First-principles data

[PET-OMAD-S (machine-learned potential)] In4AlP2Sb3 in C2 (remark: without LO-TO splitting): highest Γ-point phonon frequency = 396 1/cm